According to GGA-PBEsol, tetragonal indium phosphide (InP) in P4/nmm (remark: doubtful) has a density of states N(E) averaged over approximately EF ± 0.4 eV of 0.271 states/eV per atom.